Computed values

rVV10 predicts that ZrSn2S2Se4 [P3m1] (+2.4% uniaxial strain along [0001], other dimensions held) has an energy relative to the unstrained structure of 1.478 meV per atom and a uniaxial normal stress (compression negative) of 0.728 GPa.
PBEsol predicts that α-RuP4 [P21/c] has a Hill-averaged shear modulus G_H of 108.1 GPa, a polycrystalline Young's modulus (Hill) of 266.0 GPa, a Poisson's ratio (Voigt–Reuss–Hill average) of 0.231, a longitudinal acoustic velocity (polycrystalline average) of 7.921 km s⁻¹ and a transverse elastic wave velocity in the polycrystal of 4.686 km s⁻¹.
r2SCAN predicts that Ir5InAl4 [P4/mmm] has a phonon-limited in-plane resistivity ρ_ab at 300 K of 6.295 μΩ·cm, a c-axis electron-phonon resistivity at 300 K of 9.160 μΩ·cm, an electron-phonon coupling strength λ of 0.162 and an electron MFP at 300 K of 36.88 nm.
AM05 predicts that ScMgAl [Imma, #74] has an electronic density of states near the Fermi level (within about 0.2 eV) of 0.969 states/eV per atom.
PBEsol predicts that Al2PSb [P3m1, #156] (under biaxial strain of +2% in the (0001) plane) (remark: without LO-TO splitting) has an ω_max(Γ) of 405 1/cm.
r2SCAN predicts that Ti3Ir2NiAl3 [P-62m, #189] (under biaxial strain of +1.5% in the (0001) plane) has a lattice strain Δd/d_0 of the (0001) planes of -1.260 %.
MACE-MPA-0 (machine-learned potential) gives Ta4ZrNbC2N4 [Cm] a volume per atom of 12.0 Å^3/atom.
PBEsol gives TiFeO3 [Amm2, #38] an electronic density of states near the Fermi level (within about 0.2 eV) of 0.338 states/eV per atom, a spin polarization near E_F of -95.83 % and a maximum local spin moment of 3.335 Bohr magnetons. Experimentally, TiFeO3 (R-3) has an ordered moment of 4 μB (for Fe, approximate, neutron diffraction).
r²SCAN+SOC predicts that MnSi2 [P4/mmm, #123] has a calculated bandgap of 0.00 eV.
PBEsol predicts that KBrF2 [P63/mmc, #194] has a hole conductivity effective mass (directional harmonic mean) of 2.150 m0, a second-order elastic constant C11 of 24.36 GPa, a second-order elastic constant C12 of 12.43 GPa, a second-order elastic constant C13 of 15.86 GPa and a second-order elastic constant C33 of 33.57 GPa.
HSEsol predicts that Y2PtAg [Amm2, #38] has an electronic density of states near the Fermi level (within about 0.2 eV) of 0.500 states/eV per atom, a mean Fermi velocity ⟨v_F⟩ of 5.404 10⁵ m/s, a Hill-averaged shear modulus G_H of 28.74 GPa, a polycrystalline Young's modulus (Hill) of 77.97 GPa, a Poisson's ratio (Voigt–Reuss–Hill average) of 0.356 and a longitudinal acoustic velocity (polycrystalline average) of 3.825 km s⁻¹.
TM predicts that ScGeSbTe4 [R3m, #160] has an electronic density of states near the Fermi level (within about 0.2 eV) of 0.113 states/eV per atom.
MACE-MPA-0+D3(BJ) (machine-learned potential) predicts that K5AuO2Se [P4/mmm, #123] has a bulk modulus of 27 GPa.
PBEsol predicts that Zr5Zn [P-62m, #189] (under +2.25% shear between [1-100] and [11-20]) (remark: without LO-TO splitting) has an ω_max(Γ) of 190 1/cm.
LDA predicts that ZrNiAgAl [P-6m2] has an electronic density of states near the Fermi level (within about 0.2 eV) of 0.559 states/eV per atom.
r²SCAN+D4 predicts that Cd2Hg2ZnS5 [R3m, #160] has a formation energy per atom of -0.63 eV atom⁻¹.
r2SCAN predicts that Sr2TeH2 [I4/mmm, #139] has a lowest zone-center optical phonon frequency (negative if imaginary) of 88.57 1/cm, a mean high-frequency relative permittivity of 5.132, a static refractive index n(0) averaged over directions of 2.265 and a double refraction (n_e − n_o) of -0.025.
r2SCAN predicts that ScBi2SbS6 [P1, #1] (+2.4% strain applied along the [001] axis) has an a of 8.047 Å, a b lattice parameter of 8.075 Å, a c-axis lattice parameter of 8.348 Å, a crystallographic density D_x of 4.822 g cm⁻³, an average nearest-neighbor distance of 2.550 Å and a distance from sulfur to the closest atom in its first coordination shell of 2.450 Å.
PBEsol gives ilmenite CdSnO3 [R-3] (+0.75% uniaxial strain along [11-20]) a volume per atom of 13.0 Å^3/atom.
TASK predicts that InAl2BN4 [P-42m] (+2.4% uniaxial strain along [001]) has a calculated smallest direct gap of 3.122 eV.
PBEsol gives two-layer pseudowollastonite (CaSiO3) [C2/c, #15] (under biaxial strain of +2% in the (001) plane) a lowest zone-center optical phonon frequency (negative if imaginary) of 43.60 1/cm, a mean high-frequency relative permittivity of 2.883 and a static refractive index n(0) averaged over directions of 1.698. Experimentally, unstrained CaSiO3 (α, pseudowollastonite, C2/c) has a refractive index of 1.615.
PET-OMAD-S (machine-learned potential) predicts that Ta5VN6 [P-6, #174] has a bulk modulus of 296 GPa.
r2SCAN predicts that Na2BrCl [P4/nmm] (2 + 2 superlattice) has a calculated bandgap of 5.32 eV.
HSE06 predicts that AlB2N2P [I-4m2, #119] (pressure: 10 GPa) has a calculated smallest direct gap of 2.268 eV.